DFT results

- Pt(MeCp)Me3 adsorbed on bare RuAl(110), coverage 1.00 per nm², intact: rev-vdW-DF2 (remark: partly dissociated, with a bond stretched by over 18%; at best metastable, as a reacted form is lower in r2SCAN+rVV10) shortest adsorbate–surface Pt–Al distance 2.38 Å